DFT results

F on O's site next to a vacancy of O in monoclinic HfO2 (space group P21/c) (on the O site with 4 Hf neighbours at a mean 2.20 Å and the O site with 3 Hf neighbours at a mean 2.08 Å, net spin 1 μB at charge +2 and 0 μB at charge +1, in a metastable form at charge +2) was studied in r²SCAN (remark: the pair isn't bound at some charges; the host also self-traps holes; such energies were too low in their lab check), where its photon energy of vertical emission on hole capture at charge +1, if radiative equals 1.75 eV and its vertical photoionisation energy for hole release from charge state +2 equals 3.62 eV. Within DD-r2SCAN, interstitial Y in diamond cubic Si (space group Fd-3m) (net spin 2 μB at charge +1 and 3 μB at charge 0) (remark: the spin is unsure; such values missed their lab check) is found to have an E$_{em}$^vert (e⁻ capture, initial q = +1) of 0.21 eV, a vertical photoionization energy for electron emission from charge state 0 of 0.32 eV, a photon energy of vertical emission on hole capture at charge 0, if radiative of 0.82 eV and a vertical photoionisation energy for hole release from charge state +1 of 0.94 eV. A Pd dopant on a Si site in low quartz (silicon(IV) oxide) (net magnetization 1 μB (q = +1), 2 μB (q = 0)) was studied in r²SCAN (remark: the spin is unsure; a lower state was found; such energies were too low in their lab check), where its E$_{em}$^vert (e⁻ capture, initial q = +1) equals 5.15 eV and its vertical photoionisation energy for hole release from charge state +1 equals 1.46 eV. Within r²SCAN, a Co dopant on a Zr site in monoclinic zirconium(IV) oxide (net magnetization 4 μB (q = +1), 5 μB (q = 0)) (remark: the same atoms are lower as another defect; the spin is unsure; such energies were too low in their lab check) is found to have an E$_{em}$^vert (e⁻ capture, initial q = +1) of 2.80 eV. A Si vacancy in β-trisilicon tetranitride (net magnetization 1 μB (q = -1), 0 μB (q = -2)) was studied in DD-r2SCAN (remark: such values missed their lab check), where its E$_{em}$^vert (e⁻ capture, initial q = -1) equals 3.57 eV, its vertical photoionization energy for electron emission from charge state -2 equals 5.59 eV, its photon energy of vertical emission on hole capture at charge -2, if radiative equals 1.36 eV and its vertical photoionisation energy for hole release from charge state -1 equals 3.38 eV. A Co dopant on a Si site in 4H-carborundum (at the h site of Si, total magnetic moment 0 μ_B for q = +1 and 1 μ_B for q = 0) was studied in HISS (remark: such values missed their lab check), where its E$_{em}$^vert (e⁻ capture, initial q = +1) equals 2.50 eV, its vertical photoionization energy for electron emission from charge state 0 equals 3.15 eV, its photon energy of vertical emission on hole capture at charge 0, if radiative equals 0.53 eV and its vertical photoionisation energy for hole release from charge state +1 equals 1.18 eV.